DFT results

r²SCAN predicts that ThIr2BeB [I4mm] has an E_f of -0.79 eV/atom.